{"compound": "Mo1 N2 Nb1", "space_group": "P63/mmc", "method": "r²SCAN", "volume [Å³ per atom]": 10.5}
{"compound": "Sn2ScTaO6", "space_group": "Fm-3m", "method": "PBE", "calculated smallest direct gap [eV]": 1.869}
{"compound": "Ge1 Nb1 Sb1", "space_group": "P4/nmm", "system": "under uniaxial strain of +1.5% in the [110] direction", "method": "SevenNet-0 (machine-learned potential)", "volume [Å³ per atom]": 19.6}
{"compound": "Al5 Ga1 P6", "space_group": "Pm", "system": "in the unit cell of GaAl5As6", "method": "HSE06@PBE", "calculated smallest direct gap [eV]": 2.472}